{"formula": "Bi3GaS6(130) surface", "sg": "Cmc2_1, no. 36", "xc": "the study of adsorption in HSE06 (starting from r2SCAN+rVV10's structures)", "E_ads of CO (HSE06) [eV]": -0.13}
{"formula": "ScZr5N6", "sg": "C2/m, no. 12", "xc": "DFT-PBEsol", "formation energy [eV/atom]": -1.98}
{"formula": "ordered Hf0.5Zr0.5N(10-17) surface", "sg": "R-3m, no. 166", "xc": "DFT-PBEsol", "E_vac − E_F [eV]": 2.81}
{"formula": "La3Ni2Si2N3", "sg": "I4/mmm, no. 139", "xc": "DFT-PBEsol", "magnetization M [Bohr magnetons per atom]": 0.00}
{"formula": "Ag2HgSiS4(101) surface", "sg": "I-42m, no. 121", "xc": "DFT-r2SCAN", "E_surf [J/m2]": 0.32}
{"formula": "Ta2NbSe2S4", "sg": "Cm, no. 8", "xc": "r2SCAN+D4", "mass density [g/cm^3]": 6.52, "formation energy with respect to competing phases [meV/atom]": 10, "density of states at the Fermi level [per eV per atom]": 0.20}
{"formula": "murchisite (Cr5S6)", "sg": "P-31c, no. 163", "experimental value": "density = 4.26 g/cm³ (trigonal)", "xc": "DFT-r2SCAN", "mass density [g/cm^3]": 4.11, "formation energy with respect to competing phases [meV/atom]": -2, "cohesive energy per atom [eV/atom]": 4.17, "density of states at the Fermi level [per eV per atom]": 0.49}
{"formula": "NiGaO3", "sg": "P-1, no. 2", "xc": "r2SCAN+U", "formation energy [eV/atom]": -1.50}